Computed values

DFT (r2SCAN) predicts that a CrIr₃(100) slab (space group Pmmn) (8.5 Å film) has a mean distance to the nearest neighbour of 2.622 Å, a distance between the film's outermost nuclei of 6.448 Å and a shortest distance between two atoms of 2.597 Å.
hybrid DFT (HSE06) predicts that the (010) surface of MgHgSe2 (space group Cm) (10.7 Å film) has a mean distance to the nearest neighbour of 2.563 Å, a distance between the film's outermost nuclei of 9.059 Å and a shortest distance between two atoms of 2.504 Å.